Computed values

## wurtzite aluminium nitride, aluminum vacancy defect complexed with zinc substituting for aluminum (VAl–ZnAl), charge -1, spin 3/2, about Cs symmetry, nucleus: Al with 4 N at 1.87 to 1.89 Å, 3.75 Å from the atom with the most spin, mean of 2 alike
PBEsol on HSE06 geometries results
remark: the isotropic part lacks core polarization
isotropic ²⁷Al HFCC: -7.13 MHz
b(²⁷Al) = (A∥ − A_iso)/2: 0.33 MHz

## theta-aluminium oxide, aluminum vacancy defect complexed with hafnium substituting for aluminum (VAl–HfAl), charge -1, spin 1/2, on the Al site with 4 O at a mean 1.77 Å and the Al site with 6 O at a mean 1.93 Å, about Cs symmetry, nucleus: Al with 4 O at 1.75 to 1.79 Å, 4.33 Å from the atom with the most spin, mean of 2 alike
DD-PBE0 on HSE06 geometries results
remark: the isotropic part lacks core polarization
isotropic ²⁷Al HFCC: 0.74 MHz
b(²⁷Al) = (A∥ − A_iso)/2: 0.34 MHz